bare C54-TiSi2(001), tetraisopropoxohafnium adsorbed, 1.57 nm² cell
functional: optB88-vdW//r²SCAN+rVV10
remark: not checked against measurements; includes a rearrangement of the surface; the slab has a lower form
adsorption energy of the intact molecule, negative when bound: -4.07 eV

LuPtSi (space group Pnma), r2SCAN structure, axes b < a < c
functional: HSE06
specific Sharvin conductance, (111) plane: 0.501 ×10¹⁵ S/m²

amorphous Si3N4 with 4.3 NH2 and 4.3 NH per nm², B atom (bonded to 3 F, and to N of the surface) of intact adsorbed BF3, coverage 0.86 per nm²
functional: PBEsol ΔSCF on r²SCAN+rVV10 geometries
remark: its lab check passed, but had no case like this; one small patch, and a learned potential made the glass; the surface is metastable, as it has a lower form
B 1s binding energy (referenced to the vacuum level of the adsorbate-free surface, calibrated to one measured line): 197.85 eV

amorphous 4:1:1 indium-gallium-zinc oxide, O atom (bonded to 4 In; 2.67 Å from the defect) at an O vacancy (charge +2; the missing O was bonded to 3 In and 1 Ga; nearest metals Ga at 2.1 Å, In at 2.5 Å, In at 2.5 Å, In at 2.6 Å and Zn at 2.8 Å)
functional: r2SCAN
remark: such values missed their lab check; a learned potential made the glass
¹⁷O quadrupolar coupling constant C_Q: 2.22 MHz
EFG asymmetry parameter η: 0.17

electron-induced cleavage of a free ZrCl2(NH2)2 molecule into neutral ZrCl2(NH2), the NH2⁺ fragment ion and 2 outgoing electrons
functional: CCSD(T)//ωB97X-D3(BJ)
remark: not checked against measurements
thermodynamic energy threshold E_thr at 0 K: 15.37 eV

otherwise H-covered Si(001)-2×1, with one As atom just under the site, reaction SiH2Cl2(g) → SiH2Cl* + Cl* (dissociative adsorption) at the two atoms of one dimer (bare Si and bare Si), 2.36 nm² cell
functional: transition-state theory on r²SCAN+rVV10
remark: this method missed its lab check on barriers; a barrierless path may exist
log10 of the rate coefficient in s⁻¹ for crossing the barrier out of the adsorbed state at 800 °C: 10.5
log10 of the rate coefficient in s⁻¹ for crossing the barrier out of the adsorbed state at 1000 °C: 10.7

monoclinic HfO2 (space group P21/c), C on O's site, threefold O site, charge +4, C relaxed off the site, like an interstitial beside a vacancy, no free-carrier scattering, 1e20 defects/cm³, 300 K, relaxation-time approximation
functional: PBEsol (partly with r²SCAN force constants) + T-matrix and Boltzmann transport
remark: the same calculation in r2SCAN missed its lab check on dopants that give free carriers; the defect's scattering is probably a little low; the host's anharmonic force constants fit less well than usual
phonon frequency at 50% thermal conductivity accumulation: 2.0 THz
phonon MFP Λ at κ_cum/κL = 50%: 31 nm

gas-phase silylation Rh(hfac)(CO)2 + SiH4 → Rh(SiH3)(CO)2 + Hhfac, Hhfac: hexafluoroacetylacetone (enol), hfac: hexafluoroacetylacetonate
functional: PW6B95-D3(BJ)//ωB97X-D3(BJ)
remark: not checked against measurements
enthalpy of reaction at 298 K: 106.6 kJ mol⁻¹

BaSnO3 perovskite, (110) film at +2% biaxial strain, space group Ibam, pseudocubic axes a ≤ b, single domain at 0 K and fixed strain
functional: LDA
remark: not checked against measurements; the gap is narrow, which makes responses unsure
out-of-plane dielectric constant between fields of ±1 MV/cm: 19.2
out-of-plane induced polarization at 1 MV/cm: 1.61 μC/cm2
stored energy density at an out-of-plane field of 1 MV/cm: 0.80 J/cm³

free-standing (01-11) film of 6 cation layers cut from hexagonal (P-3m1) La2O3, indexed on a 3.9 × 3.9 × 6.1 Å cell, 2×1 cell, with 3 HCl taken up on each face per 55 Å² cell
functional: one-shot HSE06 on r²SCAN+rVV10 orbitals and geometries
remark: not checked against measurements; sensitive to the arrangement of H
IE shift vs. bare film (from bulk Ev, avg. of both faces): 2.23 eV

gaseous GaH3(NHMe2), name: (dimethylamine)trihydridogallium
functional: binary-encounter-Bethe (BEB) theory on Hartree-Fock orbitals with an ωB97M-V threshold
remark: not checked against measurements
maximum total electron ionization cross section σ_max: 12.1 Å²
position of the maximum in the electron ionisation cross-section: 74 eV

amorphous 2:1:2 indium-gallium-zinc oxide, nearest metal to an H on metal at interstitial H (charge -1)
functional: LAK ΔSCF on r²SCAN geometries
remark: not checked against measurements; a learned potential made the glass; without the cell's charged background, about 0.2 eV higher per unit of positive charge; some sites include a lasting rearrangement of the glass; most sites probably have a lower form
ΔEB(Zn 2p) relative to the Zn average in the defect-free film (mean of 9 sites where the atom is Zn): -0.21 eV
lowest Zn 2p chemical shift from the mean zinc binding energy in the defect-free film (9 sites where the atom is zinc): -0.81 eV
highest Zn 2p core-level shift among 9 Zn sites, relative to the mean Zn 2p binding energy of the defect-free film: 0.34 eV

clean (100)-oriented TiN surface, reaction [C5H7O2]* + Hf(NMe2)4 → NMe2* + [C5H7O2]Hf(NMe2)3* (Hf(NMe2)4 = tetrakis(dimethylamido)hafnium) at a full inhibitor layer of acetylacetone (enol) (bound by Hacac → C5H7O2* + ½ H2; 3.4 per nm²), less one molecule per cell,, 1.78 nm² cell
functional: r²SCAN+rVV10
Hf–O distance between the reacting atoms in the transition state: 2.20 Å
N–Ti distance between the reacting atoms in the transition state: 2.02 Å
Hf–N distance between the reacting atoms in the transition state: 2.92 Å

the gas-phase reaction PbBr3 → PbBr2 + Br
functional: a collision-limit estimate on ωB97M-V//PBE0-D3(BJ)
remark: not checked against measurements
log10(k∞,max/s⁻¹) at 200 °C: 8.3
log10(k∞,max/s⁻¹) at 300 °C: 9.7
log10(k∞,max/s⁻¹) at 400 °C: 10.7

CoSi (space group P213), free-standing 0.62 nm thick (110) film, 12 atomic layers, both faces Si-terminated and cut 0.58 Å above the next Co/Si layer
functional: RPBE on rescaled r²SCAN geometries
remark: functionals differ widely on its moments
g(EF), electronic density of states per atom at the Fermi level: 0.804 states/(eV atom)

amorphous-phase InGaZnO4, O atom (bonded to 3 In and 1 Zn; 3.17 Å from the defect) at an O vacancy (charge 0; the missing O was bonded to 1 In, 1 Ga and 1 Zn; nearest metals In at 1.6 Å, Ga at 1.7 Å, Zn at 2.2 Å, Zn at 3.0 Å and Ga at 3.6 Å)
functional: LAK on r²SCAN geometries
remark: such values missed their lab check; a learned potential made the glass
¹⁷O quadrupolar coupling constant C_Q: -2.61 MHz